[HSE06] V atom in place of W in an isolated WSe₂ monolayer (2H polytype) with both in-plane lattice constants expanded by 4% (remark: a hybrid suits the metal reservoir poorly; a lower bound, as the guest's own compounds aren't counted; not checked against measurements): neutral defect formation energy (W-rich, V from bcc V) = -0.45 eV, neutral defect formation energy (Se-rich, V from bcc V) = -2.26 eV
[HSE06] substitutional defect Sb_Mo in an unsupported 2H-MoS₂ sheet one monolayer thick (remark: not checked against measurements): formation energy when neutral (from solid Sb and bcc Mo) = 6.12 eV
[HSE06] substitutional Br on the N site (Br_N) in freestanding monolayer h-BN (remark: not checked against measurements): formation energy when neutral (from solid Br and N2 gas) = 5.29 eV
[rev-vdW-DF2] Bi_ad on free-standing ML 2H-MoSe₂ (remark: not checked against measurements): charge-neutral formation energy relative to the elemental solid of Bi = 2.38 eV
[HSE06] substitutional defect Sn_W in an unsupported 2H-WS₂ sheet one monolayer thick (remark: not checked against measurements): formation energy when neutral (from α-Sn and bcc W) = 5.74 eV
[rev-vdW-DF2] V atom occupying the Hf lattice site in an unsupported 1T-HfSe₂ monolayer (remark: depends on the cell's size; not checked against measurements): formation energy when neutral (from bcc V and hcp Hf) = 2.60 eV
[HSE06] Sb adsorbed on free-standing monolayer 1T-PtS₂ (remark: a hybrid suits the metal reservoir poorly; not checked against measurements): charge-neutral formation energy relative to the elemental solid of Sb = 1.77 eV
[r2SCAN+rVV10] Cr_Hf defect in a free-standing 1T-HfS₂ monolayer (remark: depends on the cell's size; a lower bound, as the guest's own compounds aren't counted; not checked against measurements): neutral defect formation energy (Hf-rich, Cr from bcc Cr) = 3.73 eV, neutral defect formation energy (S-rich, Cr from bcc Cr) = -1.48 eV
[HSE06] interstitial Cl inside the layer in free-standing monolayer BiOCl (remark: the same atoms are lower as another defect; not checked against measurements): formation energy for charge state q = 0, with Cl₂ gas as the source = 4.60 eV
[r2SCAN+rVV10] a vacancy of Se beside a vacancy of Se across the layer in free-standing monolayer 1T-ZrSe2 (remark: depends on the cell's size; the same atoms are lower as another defect; not checked against measurements): charge-neutral formation energy relative to the elemental solid of Se = 6.24 eV, neutral defect formation energy (Zr-rich) = 1.75 eV, neutral defect formation energy (Se-rich) = 6.24 eV
[HSE06] vacancy of Sn beside a vacancy of S in free-standing monolayer 1T-SnS2 (remark: depends on the cell's size; not checked against measurements): formation energy when neutral (from α-Sn and α-S) = 4.05 eV, neutral defect formation energy (Sn-rich) = 3.37 eV, neutral defect formation energy (S-rich) = 2.69 eV
[r2SCAN+rVV10] F_S defect in a free-standing 1T-ZrS₂ monolayer (remark: depends on the cell's size; a lower bound, as the guest's own compounds aren't counted; not checked against measurements): formation energy at q = 0 under zirconium-rich conditions with F₂ gas as the fluorine source = -4.89 eV, formation energy at q = 0 under sulfur-rich conditions with F₂ gas as the fluorine source = -2.29 eV
[rev-vdW-DF2] Se on Mo's site in free-standing monolayer MoSSe (Janus 2H) (remark: not checked against measurements): formation energy when neutral (from solid Se and bcc Mo) = 5.54 eV
[rev-vdW-DF2] Te_Se defect in a free-standing 1T-SnSe₂ monolayer (remark: not checked against measurements): neutral formation energy referenced to solid Te and solid Se = 0.48 eV
[rev-vdW-DF2] free-standing GaS monolayer with Sn at the Ga site (remark: a lower bound, as the guest's own compounds aren't counted; not checked against measurements): formation enthalpy of the neutral defect, ΔHf(q = 0), Ga-rich, Sn chemical potential set by α-Sn = 1.82 eV, formation enthalpy of the neutral defect, ΔHf(q = 0), S-rich, Sn chemical potential set by α-Sn = 0.54 eV
[rev-vdW-DF2] free-standing GaSe monolayer with P at the Se site (remark: a lower bound, as the guest's own compounds aren't counted; not checked against measurements): formation energy for q = 0, Ga-rich, with μ_P set by black P = 0.57 eV, formation energy for q = 0, Se-rich, with μ_P set by black P = 1.63 eV
[rev-vdW-DF2] free-standing 1T-PtSe₂ ML with SH in place of one Se atom (remark: a lower bound, as the guest's own compounds aren't counted; not checked against measurements): formation energy when neutral (Pt-rich, with S from α-S and H from H2 gas) = 0.26 eV, formation energy when neutral (Se-rich, with S from α-S and H from H2 gas) = 0.70 eV
[r2SCAN+rVV10] monolayer penta-PdS₂ (free-standing) containing S_Pd (remark: not checked against measurements): formation energy when neutral (from α-S and fcc Pd) = 1.98 eV, neutral defect formation energy (S-rich) = 1.33 eV, neutral defect formation energy (Pd-rich) = 2.30 eV